First-principles data

PET-OMAD-S (machine-learned potential) run on GaAl2As3 (space group I-4m2), -1.2% biaxial strain in the (110) plane finished: κl,avg (300 K) = 32.56 W/mK, in-plane (⊥ c) lattice thermal conductivity at 300 K = 35.32 W/mK, isotopically pure lattice thermal conductivity κ_pure at 300 K, averaged over x, y and z = 32.84 W/mK
r²SCAN run on BeZnTe2 (space group P-4m2), -0.8% uniaxial strain along [110] finished: κl,avg (300 K) = 20.27 W/mK, in-plane (⊥ c) lattice thermal conductivity at 300 K = 21.33 W/mK, lattice thermal conductivity κL along c at 300 K = 18.14 W/mK, isotopically pure lattice thermal conductivity κ_pure at 300 K, averaged over x, y and z = 22.40 W/mK